Simulation summary

wurtzite gallium nitride (P63mc, No. 186), Ga-on-N antisite defect, charge +1, spin 3/2, about C3v symmetry, nucleus: Ga with 3 N at 1.92 Å and 1 Ga at 2.33 Å, 2.33 Å from the atom with the most spin, mean of 3 alike | PBEsol on HSE06 geometries | quadrupole coupling eQVzz/h of ⁶⁹Ga: 30.1 MHz | net spin on the atom (in its Voronoi cell): 0.198 electrons
beta-gallium oxide, Cr-on-Ga substitution, charge +1, spin 1, on the Ga site with 6 O at a mean 2.00 Å, about Cs symmetry, nucleus: Ga with 4 O at 1.83 to 1.86 Å, 3.33 Å from the atom with the most spin, mean of 2 alike | PBEsol on HSE06 geometries | quadrupole coupling eQVzz/h of ⁶⁹Ga: 16.6 MHz | net spin on the atom (in its Voronoi cell): 0.006 electrons